First-principles data

Interstitial O in diamond cubic Si (Fd-3m) (charge 0, C2 symmetry, local vibrational mode: the highest of 2, an asymmetric Si-O-Si stretch) was studied in PBEsol at r2SCAN's lattice, where its harmonic wavenumber (64-site cell, one k-point) equals 1068 cm-1. Within r2SCAN+rVV10, the band of the bend of OH bonded to three Al (the lower in wavenumber of 2 such; one mode per cell) on amorphous Al2O3 with 7.2 OH per nm² (1.1 nm² cell) (remark: such values missed their lab check in r2SCAN+rVV10; one small patch, and a learned potential made the glass) is found to have a harmonic wavenumber of 1126 cm-1. Within DFT-PBEsol, the band of the Si-O stretch of OH bonded to Si (mixed with the motion of the slab's own bonds; the lower in wavenumber of 2 such; one mode per cell) at the reacting site after the step O-H* + SiMe3(NMe2) → O-SiMe2(NMe2)* + CH4 on amorphous SiO2 slab bearing 4.1 OH per square nanometer of surface (computational cell 1.5 nm² in area) (remark: such values missed their lab check in r2SCAN+rVV10; one small patch, and a learned potential made the glass; the product may have lower forms) is found to have a harmonic wavenumber of 925 cm-1. The H_i defect in C (carbon) (Fd-3m, no. 227) (charge +1, C1 but nearly C2 symmetry, local vibrational mode: the highest of 2, an asymmetric C-H-C stretch) was studied in DFT-r2SCAN (remark: rough, as the stretch pulls hard on its neighbours), where its harmonic wavenumber equals 3081 cm-1, its harmonic wavenumber (96-site cell, one k-point) equals 3069 cm-1 and its harmonic wavenumber (D in place of the defect's H) equals 2214 cm-1. In on Ge's site next to interstitial H in diamond-cubic Ge (Fd-3m) (at the measured lattice, charge 0, Cs symmetry, local vibrational mode: the 2nd highest of 3) was studied in RPBE (remark: the cell may be too small), where its harmonic wavenumber (64-site cell, one k-point) equals 813 cm-1. A H_i-H_i pair in sinoite (disilicon dinitride oxide) (charge 0, Cs symmetry, local vibrational mode: the only one, mainly a stretch of H-H) was studied in DFT-r2SCAN, where its harmonic wavenumber equals 4486 cm-1 and its harmonic wavenumber (D in place of H at both of the defect's H) equals 3173 cm-1. Within ωB97X-D3(BJ), gaseous HfS2 (name: hafnium disulfide) is found to have a harmonic wavenumber (mode 1 of 3 in ascending order) of 142 cm-1, a harmonic wavenumber (mode 2 of 3 in ascending order) of 519 cm-1 and a harmonic wavenumber (mode 3 of 3 in ascending order) of 535 cm-1. Interstitial N in wurtzite GaN (P63mc) (charge -1, Cs symmetry, local vibrational mode: the 2nd highest of 5, mostly of atoms other than the defect's N) was studied in RPBE at r2SCAN's lattice, where its harmonic wavenumber equals 895 cm-1. gaseous SiOBr2 (name: dibromooxosilicon) was studied in ωB97X-D3(BJ), where its harmonic wavenumber (mode 1 of 6 in ascending order) equals 131 cm-1, its harmonic wavenumber (mode 2 of 6 in ascending order) equals 234 cm-1, its harmonic wavenumber (mode 3 of 6 in ascending order) equals 272 cm-1, its harmonic wavenumber (mode 4 of 6 in ascending order) equals 379 cm-1, its harmonic wavenumber (mode 5 of 6 in ascending order) equals 546 cm-1 and its harmonic wavenumber (mode 6 of 6 in ascending order) equals 1290 cm-1. The band of the free N-H stretch of hydrogen-bonded NH2 bonded to Al (one mode per cell) at the reacting site after the step N-H* + HfCl4 → N-HfCl3* + HCl on AlN(10-10), with one NH2 on each top Al and one H on each top N (0.9 nm² cell) was studied in HSE06-D3(BJ) (remark: the product may have lower forms), where its harmonic wavenumber equals 3621 cm-1. Within DFT-r2SCAN, a Si_N-Ti_Si pair in beta-trisilicon tetranitride (charge +3, Cs symmetry, local vibrational mode: the 2nd highest of 4, mostly of atoms other than the defect's Si, in a phonon gap) (remark: its lab check passed, but had no case like this) is found to have a harmonic wavenumber of 827 cm-1 and a harmonic wavenumber (³⁰Si in place of ²⁸Si at the defect's Si) of 826 cm-1. Within RPBE, a H_i-H_i pair in 2H-tungsten(IV) sulfide (2H polytype, at the measured lattice, charge 0, C2h symmetry, local vibrational mode: the highest of 5, mainly a stretch of H-H) is found to have a harmonic wavenumber of 4066 cm-1. Within r2SCAN+rVV10, a gain peak (mostly the O-H stretch of hydrogen-bonded OH bonded to two Hf; the lower in wavenumber of 2 such) in the infrared difference spectrum (after less before, reacting groups only, field normal to the surface, 20 cm-1 line width) of the step O-H* + SiMe3(NMe2) → O-SiMe3* + HNMe2 on hydroxylated m-HfO2(001) (7.6 μ-OH per nm²) (computational cell 1.1 nm² in area) (remark: such values missed their lab check in r2SCAN+rVV10; the product may have lower forms) is found to have a harmonic wavenumber of 3264 cm-1. A Hf_Ga-H_i pair in β-gallia (charge 0, at a 6-fold site of Ga, Cs symmetry, local vibrational mode: the 2nd highest of 3) was studied in HSE06 at r2SCAN's lattice, where its harmonic wavenumber (80-site cell, one k-point) equals 1276 cm-1. Within r2SCAN+rVV10, a gain peak (mostly the Si-H stretch of SiH bonded to three C) in the infrared difference spectrum (after less before, reacting groups only, field normal to the surface, 20 cm-1 line width) of the step Si-H* + MoO2Cl2 → Si-MoO2Cl* + HCl on H/4H-SiC(0001) (1 ML, Si on-top sites) (computational cell 1.0 nm² in area) (remark: the product may have lower forms) is found to have a harmonic wavenumber of 2222 cm-1. Within RPBE at r2SCAN's lattice, a N_O-W_In pair in InGaZnO4 (indium gallium zinc oxide) (P2/m, no. 10) (Ga and Zn ordered in rows, charge +2, Cs symmetry, local vibrational mode: the only one, mainly a stretch of W-N) (remark: its lab check passed, but had no case like this) is found to have a harmonic wavenumber of 893 cm-1. Within DFT-r2SCAN, a Ta_Hf-H_i pair in ordered Hf0.5Zr0.5O2 (Pc, no. 7) (polar orthorhombic phase, Hf and Zr in alternate (001) planes, charge -2, C1 symmetry, local vibrational mode: the 3rd highest of 3) is found to have a harmonic wavenumber of 850 cm-1. A Sn_Ge-H_i pair in zinc-blende Si0.5Ge0.5 (an ordered alloy, charge -1, C3v symmetry, local vibrational mode: the 2nd highest of 4, a bend or wag of H across its bond to Si, 2-fold degenerate) was studied in RPBE at r2SCAN's lattice (remark: the cell may be too small), where its harmonic wavenumber (64-site cell, one k-point) equals 778 cm-1. gaseous AsOBr (name: bromooxoarsenic) was studied in ωB97X-D3(BJ), where its harmonic wavenumber (mode 1 of 3 in ascending order) equals 222 cm-1, its harmonic wavenumber (mode 2 of 3 in ascending order) equals 315 cm-1 and its harmonic wavenumber (mode 3 of 3 in ascending order) equals 1072 cm-1.